Calculated properties

H-loss channel forming P(NH$_2$)⁻ in DEA to gaseous PH(NH$_2$) by CCSD(T)//ωB97X-D3(BJ) (remark: not checked against measurements; a structure keeps a stray imaginary mode) => thermochemical threshold E$_{th}$(0 K) 2.64 eV
chlorine-modified α-quartz SiO$_2$(0001), obtained from the bare siloxane-terminated surface by replacing 2.8 O/nm² with 2 Cl apiece, removal of one surface atom as SiCl4(g), 1.44 nm² cell by rev-vdW-DF2//r²SCAN+rVV10 (remark: not checked against measurements; a rebuilt layer, which a real surface needn't reach; an upper bound) => ΔE$_{rem}$ (minimum over sites found, any ligands supplied by the surface) 0.58 eV
B2 PdBe, r2SCAN structure by GGA-PBEsol (remark: the lattice has imaginary phonons at 295 K in one or more functionals) => ρ₀ × λ, isotropic constant electron mean free path 8.06 ×10⁻¹⁶ Ω m²
NiAl (Pm-3m, No. 221), free-standing 0.56 nm diameter [100] nanowire, 6 atoms per repeat, as Al3Ni3, 300 K, current along the wire by RPBE on rescaled r²SCAN geometries (remark: not checked against measurements; functionals differ widely on its moments; its moments gain little, and may vanish with more k-points) => ballistic conductance for a Fermi level shift of -0.2 eV 3.25 G₀, ballistic conductance for a Fermi level shift of -0.1 eV 3.87 G₀, ballistic conductance for a Fermi level shift of +0.1 eV 5.00 G₀, ballistic conductance for a Fermi level shift of +0.2 eV 5.16 G₀
adsorbate-free Ir(111), C atom (bonded to O and Co, and to Ir of the surface) of intact adsorbed CoCp(CO)2, coverage 0.98 per nm² by r²SCAN on r²SCAN+rVV10 geometries (remark: partly dissociated, with a bond stretched by over 18%; at best metastable, as a reacted form is lower) => Q$_{Bader}$ of C (ground state) 0.87 e, Q$_{Bader}$ of C (final state, incl. core-hole charge) 0.14 e, Bader electrons gained by the adsorbate upon core-hole creation (overestimates the charge transfer) 1.07
gas-phase decomposition of the Al(SH)$_3$⁻ anion to SH⁻ and neutral Al(SH)$_2$ by ωB97M-V//ωB97X-D3(BJ) (remark: not checked against measurements) => dissociation energy D_0 2.47 eV
amorphous InGaZnO4, O atom (bonded to 2 In and 1 Ga; 2.95 Å from the defect) at an O vacancy holding two H (charge +2; as one H on metal and a hydroxyl; the missing O was bonded to 3 In and 1 Zn; nearest metals Zn at 1.7 Å, In at 2.2 Å, In at 2.3 Å, In at 2.5 Å and Zn at 3.0 Å) by LAK on r²SCAN geometries (remark: such values missed their lab check; a learned potential made the glass) => ¹⁷O C_Q 3.82 MHz
face-centered cubic Co, Ti$_{\mathrm{Co}}$ by RPBE (remark: this method missed its lab check) => Ω$_{rel}$ 3.8 Å3, strain derivative of the formation energy under tensile biaxial strain in the (111) plane -65 meV/%, ∂E$_{form}$/∂ε for [100] uniaxial loading with free lateral relaxation, tensile strain positive -12 meV/%